First-principles data

Task: estimate the HSE06 result for BeSe3Te2Zn4 (No. 44).
Answer: formation energy from the elements -0.73 eV/atom

Task: estimate the PBEsol result for magnesium scandium titanium sulfide (MgScTiS4) (No. 74).
Answer: formation energy from the elements -1.60 eV/atom

Task: estimate the HSE06 result for Pd8Cu3 (C2/m) (remark: doubtful: it includes the strain energy of another functional's geometry).
Answer: formation energy from the elements -0.12 eV/atom

Q: What does PBEsol give for the Au-Cu-Ag-In compound AuCu2Ag4In2 (No. 8)?
A: The formation energy from the elements is -0.03 eV/atom.

Q: What does r2SCAN give for Zr3CoRh2Cu3Si6 (F222)?
A: The formation energy from the elements is -0.72 eV/atom.

Q: What does r2SCAN give for ruthenium cobalt aluminum silicide (RuCo4Al2Si3) (No. 38) (remark: doubtful: it includes the strain energy of another functional's geometry)?
A: The formation energy from the elements is -0.55 eV/atom.

Task: estimate the PBEsol result for hafnium vanadium aluminum carbide (Hf3VAl2C2) (No. 156).
Answer: formation energy from the elements -0.63 eV/atom

Q: What does OFR2 give for Sr3In2As4 (C2/m) (remark: doubtful: it includes the strain energy of another functional's geometry)?
A: The formation energy from the elements is -0.91 eV/atom.